Computed values

compound  space group  method  formation energy [eV per atom]
Ta13Sn3  Amm2  r²SCAN  0.00